DFT results

compound, case, method, CBM depth below vacuum [eV]
β-SiC, "(110)-oriented surface, 9.3 Å film, hydrogen-capped", GGA-PBEsol, 3.16